Calculated properties

Q: What does DD-RSH-CAM give for Na on Al's site in MgAl2O4 spinel (Fd-3m)?
A: The nearest-neighbor Na-O distance (charge state +1) is 2.10 Å and the Δr(Na) from the lattice site, q = +1 is 0.06 Å.